DFT results

[DFT-r2SCAN] Pb2ThO4 (I4/mmm, #139): magnetization M = 0.00 μB per atom
[r2SCAN+U] Li3Cr2O5 (P-1, #2) (remark: the magnetic order is undecided): magnetization M = 0.50 μB per atom
[DFT-r2SCAN] YMn2PdO6 (Immm, #71): magnetization M = 0.00 μB per atom
[HSE06+D3] rocksalt EuS: magnetization M = 3.50 μB per atom [experiment: saturation moment per atom 3.4 μB (extrapolated to 0 K)]
[DFT-r2SCAN] Cs3TmO3 (C2/m, #12) (remark: 4f moments left out): magnetization M = 0.00 μB per atom
[DFT-HSE06] Lu3O4Cl (R-3m, #166): magnetization M = 0.00 μB per atom
[r2SCAN+D4] (Se5S3)(Br2)2 (Cm, #8): magnetization M = 0.00 μB per atom
[DFT-r2SCAN] SrCdSbF (P4/nmm, #129): magnetization M = 0.00 μB per atom
[r2SCAN+U] CuCoMnF6 (P21, #4): magnetization M = 0.78 μB per atom
[DFT-r2SCAN] Li4NiCo3O8 (R-3m): magnetization M = 0.06 μB per atom
[r2SCAN+rVV10] CaSn(OH)6 (R3, #146): magnetization M = 0.00 μB per atom
[DFT-r2SCAN] GdPtSn (F-43m, #216): magnetization M = 2.57 μB per atom
[DFT-r2SCAN] Na3MgNi4O8 (C2/m, #12) (remark: the magnetic order is undecided): magnetization M = 0.31 μB per atom
[DFT-PBE] Li4Rh2PbGe (I-42d, #122): magnetization M = 0.00 μB per atom
[r2SCAN+rVV10] AsCl5 (P-43m): magnetization M = 0.00 μB per atom
[DFT-PBE] Mn3InC (R-3m, #166): magnetization M = 0.00 μB per atom
[DFT-PBE] Cs2TaCl6 (Fm-3m, #225): magnetization M = 0.11 μB per atom
[DFT-r2SCAN] ZnTe (P6422, #181): magnetization M = 0.00 μB per atom
[r2SCAN+rVV10] SrTh2I6 (P-3m1, #164): magnetization M = 0.00 μB per atom
[DFT-r2SCAN] GdN (P63/mmc, #194): magnetization M = 3.50 μB per atom [experiment: GdN (Fm-3m): saturation moment per atom 3.3 μB (0 K)]
[DFT-r2SCAN] MnTcO3 (R3c, #161): magnetization M = 0.00 μB per atom
[DFT-PBE] RbZnVO4 (P63, #173): magnetization M = 0.00 μB per atom
[DFT-HSE06] Ra2PdTeO6 (Fm-3m, #225): magnetization M = 0.00 μB per atom
[DFT-r2SCAN] TaBeGe (P63/mmc, #194): magnetization M = 0.00 μB per atom